Simulation summary

[r2SCAN on HSE06 geometries] alpha-Al2O3 (R-3c), Ca on Al's site next to interstitial H, charge +2, spin 1, about C1 symmetry, nucleus: H with 1 O at 0.99 Å, part of the defect, 6.44 Å from the atom with the most spin: ¹H isotropic hyperfine coupling constant = 0.14 MHz, axial component b of the ¹H hyperfine tensor (with A∥ = a + 2b) = 0.47 MHz, spin density integrated over the atom's Voronoi cell = 0.000 electrons
[HSE] zinc-blende gallium(III) arsenide, hydrogen–sulfur complex (H_{i}–S_{As}), charge +1, spin 1/2, about C3v symmetry, nucleus: H with 1 S at 1.60 Å and 1 Ga at 1.76 Å, part of the defect, 1.6 Å from the atom with the most spin (remark: this charge is never the stable one): ¹H isotropic hyperfine coupling constant = 187 MHz, axial component b of the ¹H hyperfine tensor (with A∥ = a + 2b) = 17.6 MHz, spin density integrated over the atom's Voronoi cell = 0.243 electrons, s contribution to the site's PAW-sphere spin magnetisation = 0.049 electrons, spin-up minus spin-down p occupation in the atom's PAW sphere = 0.010 electrons
[HSE] baddeleyite (zirconium oxide), hydrogen–calcium complex (H_{i}–Ca_{Zr}), charge 0, spin 1/2, about C1 symmetry, nucleus: H with 1 O at 0.98 Å, 1 Ca at 2.21 Å and 1 Zr at 2.45 Å, part of the defect, 3.01 Å from the atom with the most spin (remark: this charge is never the stable one): ¹H isotropic hyperfine coupling constant = -0.49 MHz, axial component b of the ¹H hyperfine tensor (with A∥ = a + 2b) = 2.17 MHz, spin density integrated over the atom's Voronoi cell = 0.000 electrons